Compound	Symmetry	Functional	Remark	Result
Ni₁₃As₂	P1̄, No. 2	r²SCAN	-	magnetic moment per atom 0.4 μB/atom
Co₄Pt₅	I4/mmm, No. 139	r²SCAN	metallic, and in good metals electrons carry most of the heat	carrier thermal conductivity LσT at 300 K calculated with PBEsol 96 W m-1 K-1; ratio of bulk modulus to shear modulus 2.52; longitudinal sound velocity vL 4.56 km s⁻¹; shear wave velocity 2.32 km s⁻¹; vm 2.60 km s⁻¹; Debye temp. 325 K; κ_min 0.90 W m-1 K-1
Y₂IrAgAl₄	Amm2, No. 38	r²SCAN	-	volume 19 A^3/atom
YRhCu	P6̄m2, No. 187	r²SCAN	-	bare intraband plasma frequency ħω_p 4.27 eV; minimum principal-axis bare plasma energy ħω_p,min 3.57 eV; energy of the lowest plasmon mode 8.68 eV; αs (opaque sample) 43 %; VLT (10 nm film) 20 %; spectral width of the indefinite-permittivity range 0.00 eV
Ir₂Zn₃Sn₂	P6₃/mmc, No. 194	r²SCAN	-	elastic tensor component C11 194 GPa; elastic tensor component C12 120 GPa; elastic tensor component C13 104 GPa; elastic tensor component C33 219 GPa; elastic tensor component C44 45.4 GPa
FeNi6Zn2	P-62m	r²SCAN	-	volume 11 A^3/atom
EuOsRhSi₂	I4̄m2, No. 119	r²SCAN	-	density of states at the Fermi energy including spin-orbit interaction 0.71 per eV per atom
CoTi₃Sn₂(PO₄)₆	P1, No. 1	r²SCAN+U	-	Co 3d electron count per atom (filled states) 7.2; VBM-referenced center of mass of the occupied Co 3d partial DOS -2.15 eV; Ti 3d electron count per atom (filled states) 1.9; VBM-referenced center of mass of the occupied Ti 3d partial DOS -4.79 eV; Sn 5s electron count per atom (filled states) 1.8; VBM-referenced center of mass of the occupied Sn 5s partial DOS -3.49 eV